First-principles data

Within PBEsol (partly with r2SCAN force constants) + T-matrix and Boltzmann transport, interstitial Cr in zinc-blende BP [F-43m] (neutral, 1e20 defects/cm³) (remark: the same calculation in r2SCAN missed its lab check; from a small supercell, whose images affect the defect strongly) is found to have a lattice thermal conductivity reduction at 300 K of 63 % and an extra thermal resistivity at T = 300 K of 3.5 m K/kW.

A missing zinc atom (VZn) in zinc-blende ZnS [No. 216] (energetically preferred configuration in each charge state) was studied in DFT-HSE06 (remark: not checked against measurements), where its ΔE^f (q = -2, EF = Ev, hydrostatic, ΔV/V0 = -1.5%) equals -62 meV, its ΔE^f (q = -2, EF = Ev, hydrostatic, ΔV/V0 = +1.5%) equals 44 meV, its E_f(ε) − E_f(0) for charge state q = -2 with EF at the VBM, biaxial strain ε = -2% in the (001) plane, most favorable orientation equals -197 meV, its E_f(ε) − E_f(0) for charge state q = -2 with EF at the VBM, biaxial strain ε = +2% in the (001) plane, most favorable orientation equals -155 meV, its E_form(ε = -1%) − E_form(ε = 0), uniaxial σ ∥ [110], q = -2, EF = EV, lowest-energy orientation equals -102 meV and its E_form(ε = +1%) − E_form(ε = 0), uniaxial σ ∥ [110], q = -2, EF = EV, lowest-energy orientation equals -38 meV.

Within HSE06 (relaxed in HSE06), interstitial hydrogen in amorphous indium gallium zinc oxide (In:Ga:Zn = 5:1:6) (remark: a learned potential made the glass; not checked against measurements; the RPA puts such levels lower in energy) is found to have a standard deviation among samples of the +1/-1 charge-state transition level, taking the energetically most favourable site for each charge and only hydridic H at charge -1 of 0.13 eV.

Within LC-ωPBE-D3(BJ)/SMD//B3LYP-D4, the aqueous cleavage of the Si-O bond of SiF2-O in the ring SiF2O(SiH2O)3 (a cluster model of SiO2) by water (alt. to lowest path found, associative mechanism, pure H₂O, 3 additional explicit H₂O) (remark: this method missed its lab check) is found to have an effective activation Gibbs energy at 25 °C (maximum rise above the lowest preceding minimum, reactants included) of 44.3 kJ/mol.

Within r2SCAN+rVV10, the etch step *In + *OH + HF(g) + NH3(g) → *In-F + H2O(g) + NH3(g) (HF turning OH into H2O, with NH3 as the proton's relay, with its F going to In) on a-InGaZnO4 with 6.9 OH/nm² (1.16 nm² supercell) (remark: one patch of a glass that a learned potential made; the saddle covers only a later part of the step; the surface is metastable, as it has a lower form) is found to have a ZPVE correction to the energy barrier measured from the first point of the pathway of -0.09 eV and a zero-point vibrational energy correction to the TS energy, with separated reactants as the zero of energy of 0.14 eV.

One CO2 molecule in Si28B6P4O75 model of BPSG with three B and two P for every 14 Si was studied in r2SCAN on r2SCAN+rVV10 geometries (remark: not checked against measurements; the glass is a bond-switching model), where its median permeation barrier over 5 cells (highest point on the lowest-barrier path through the glass, relative to the free gas) equals 1.13 eV and its diffusion energy barrier ΔE_diff (top of the easiest pathway through the glass, with the lowest-energy site as zero), median value for 5 cells equals 1.31 eV.

Within B2GP-PLYP-D3(BJ)//ωB97X-D3(BJ), the gas-phase dissociative ionization e⁻ + hmds → (CH3)3SiN + SiMe3⁺ + 2 e⁻ (parent molecule: bis(trimethylsilyl)aminyl radical) (remark: not checked against measurements) is found to have a thermochemical threshold at 0 K of 10.54 eV.

Within r2SCAN+rVV10, one CO molecule in normal-density amorphous SiO2 generated by bond switching (diffusion bottleneck of a single cell, in an Si7O7 ring, centered 2.18 Å from the closest atom of the guest-free glass, closest contact d(C–O) = 2.46 Å) (remark: not checked against measurements; the glass is a bond-switching model) is found to have a permeation barrier (highest point on the lowest-barrier path through the glass, relative to the free gas) of 0.92 eV, an energy barrier for diffusion along the easiest path through the glass (highest point minus lowest-energy site) of 1.24 eV and a permeation-barrier zero-point correction ΔE_ZPE of 0.06 eV.

Within PBEsol (partly with r2SCAN force constants) + T-matrix and Boltzmann transport, scandium replacing gallium (ScGa) in GaAs (defect conc. 1E20/cm³, charge 0) (remark: the same calculation in r2SCAN missed its lab check; from a small supercell, whose images affect the defect strongly) is found to have an avg. phonon-defect scattering rate (ΔIFC only, f = 0.5 THz) of 0.13 ns⁻¹, an avg. phonon-defect scattering rate (ΔIFC only, f = 1 THz) of 3.4 ns⁻¹, an avg. phonon-defect scattering rate (ΔIFC only, f = 1.5 THz) of 75 ns⁻¹, an avg. phonon-defect scattering rate (ΔIFC only, f = 2 THz) of 85 ns⁻¹, an avg. phonon-defect scattering rate (ΔIFC only, f = 3 THz) of 40 ns⁻¹ and an avg. phonon-defect scattering rate (ΔIFC only, f = 4 THz) of 3.6 ns⁻¹.

Within r2SCAN+rVV10 with PBEsol's Born charges and ε∞, a (100) superlattice of anatase TiO2 and GeO2 (1 and 1 cation planes in turn, stress-free, space group P21/m, the ideal anatase cell's axes, single domain at 0 K and fixed strain) (remark: this method missed its lab check) is found to have an isotropic average of the static dielectric tensor of 19.9, an out-of-plane εs of 19.9, an εs along a of 19.9, a static dielectric constant along b of 27.0 and a static k value in the c direction of 12.8.

An O atom (bonded to 1 In and 2 Ga; 3.01 Å from the defect) at interstitial H (charge +1; as a hydroxyl; nearest metals Ga at 2.4 Å, Zn at 2.7 Å, Zn at 2.8 Å, Zn at 2.9 Å and Ga at 3.0 Å) in amorphous 3:1:1 indium-gallium-zinc oxide was studied in HSE06 on r2SCAN geometries (remark: such values missed their lab check; a learned potential made the glass), where its NQCC C_Q for ¹⁷O equals 6.11 MHz.

Within r2SCAN+rVV10, perovskite SrTiO3:La,Sc (4 La_Sr + 4 Sc_Ti per 8 f.u.) (single SQS, zero stress, space group P1, pseudocubic axes with a ≤ b ≤ c) (remark: this method missed its lab check; the cell is polar, so this may be a frozen ferroelectric's response; omits the quantum motion that keeps real SrTiO3 non-polar) is found to have a frequency of the soft mode polarized along a of 144 cm^-1, a soft phonon frequency for polarization along b of 144 cm^-1, a soft phonon frequency for polarization along c of 148 cm^-1, a fractional soft-mode contribution to ε_ion along a of 0.10, a soft-mode dielectric strength normalised to the sum over all polar phonons (E ∥ b) of 0.22 and a soft-mode fraction of the ionic dielectric constant along c of 0.17.

Within r2SCAN+rVV10, the etch step (*Si)(*SiH)2SiH + H(g) → (*SiH)2SiH2 + *Si• (H• breaking the Si-Si back bond) on Si(110) with a monolayer of H (one on each outermost Si atom) (cell area 1.25 nm²) (remark: this method missed its lab check on barriers; no saddle was found; semilocal DFT tends to lower or remove radicals' barriers) is found to have an Ea from the start of the path of 0.00 eV.

Within transition-state theory on HSE06-D3(BJ)//r2SCAN+rVV10, the reaction O-H* + Ru(EtCp)2 → O-Ru(EtCp)* + EtCpH (Ru(EtCp)2 = bis(ethylcyclopentadienyl)ruthenium) at a full inhibitor layer of bis(dimethylamino)dimethylsilane (bound by SiMe2(NMe2)2 + H* → SiC4H12N* + C2H7N; 1.7 per nm²) on a-HfO2 (6.7 OH/nm²) (surface cell area 1.19 nm², p = 10 Pa) (remark: not checked against measurements; a surface atom is drawn up, over an unknown barrier; an unconfirmed saddle; one patch of a glass that a learned potential made; with estimated vibrations) is found to have an Arrhenius activation energy of the reaction from the adsorbed state at 250 °C of 4.02 eV, a log10 of the first-order rate constant for reaction of the adsorbed species, in s⁻¹, at 250 °C of -26.3, a common logarithm of the rate coefficient for the reverse process (per second) at 250 °C of 8.3 and a log10 of the reactive sticking coefficient at 250 °C of -37.0.

Within ωB97M-V//r2SCAN+rVV10, the reaction Ti* + 2 BF3(g) → [2 B in Ti's place, with 2 F adsorbed]* + TiF4(g) at a top Ti atom (originally bonded to 5 O) on clean anatase TiO2(101) (1.55 nm² supercell) (remark: not checked against measurements) is found to have a reaction energy for the conversion step of -0.39 eV.

the gas-phase dissociative ionization e⁻ + PO(OMe) → PO + OCH3⁺ (rearranged) + 2 e⁻ was studied in PBE0-D3(BJ)//ωB97X-D3(BJ) (remark: not checked against measurements), where its thermochemical threshold at 0 K equals 11.51 eV.